Simulation summary

Q: What does r2SCAN+rVV10 on rescaled rev-vdW-DF2 geometries give for the outward N diffusion step at the Ti5Si3(0001) surface terminated by Si and Ti (absorbed N (up to 2.15 Å deep) to adsorbed, each in its lowest-energy site, 2.1 atoms/nm²) (remark: not checked against measurements; the slab may have a lower magnetic state)?
A: The overall barrier (without zero-point energy) is 2.33 eV.

Q: What does r2SCAN+rVV10 give for the etch step *NiBr + *Br → NiBr2(g) (the Ni is an adatom, and takes Br from the terrace) on NiAl(110) with 4.3 Br per nm² on its terrace (0.92 nm² cell) (remark: not checked against measurements; the open-shell product is less sure)?
A: The overall barrier (largest rise from any state to a later one, desorption included) is 2.81 eV.

Task: estimate the RPBE on rescaled rev-vdW-DF2 geometries result for B out-diffusion at the Mo(100) surface (absorbed B (up to 2.15 Å deep) to adsorbed, each in its lowest-energy site, 1.3 atoms/nm²) (remark: not checked against measurements; a host atom moved far off its site; metastable, as a structure with a displaced host atom lies lower; the saddle leads to a state with a displaced host atom).
Answer: overall barrier (without zero-point energy) 0.53 eV

Task: estimate the r2SCAN+rVV10 on rescaled rev-vdW-DF2 geometries result for outward B transport at the MnP-type RhSi(011) surface terminated by Si (axes b < a < c, 1.3 B atoms/nm², from its most stable site 2.15 to 4.3 Å deep to that up to 2.15 Å deep) (remark: not checked against measurements).
Answer: overall barrier (without zero-point energy) 1.16 eV

Task: estimate the HSE06-D3(BJ)//r2SCAN+rVV10 result for the reaction O-Al(OMe)2* + H2O → O-Al(OH)(OMe)* + MeOH (co-reactant's ligand exchange; following O-H* + Al(OMe)3 → O-Al(OMe)2* + MeOH; the grafted Al is bonded to one O and one OH of the surface) on α-cristobalite SiO2(101) with 4.9 single silanols per nm² (1.63 nm² cell) (remark: r2SCAN+rVV10 missed its lab check on barriers; the path ends above the lowest product, and the step's own rise may be far lower).
Answer: overall barrier (largest rise from any state to a later one, desorption included) 2.03 eV

Q: What does ωB97M-V//r2SCAN+rVV10 give for the ligand transfer F* + SiCl4 → Cl* + SiFCl3, which hands Cl to a top Ga atom (originally bonded to 5 F; already with 1 Cl in place of as many F) on GaF3(01-12) surface at its five-coordinated site (cell area 2.01 nm²) (remark: r2SCAN+rVV10 missed its lab check on barriers; a higher saddle may lie on the way; other bonds change too; the ligand ends on another atom; the saddle covers only a later part of the step)?
A: The overall barrier (largest rise from any state to a later one, desorption included) is 0.33 eV.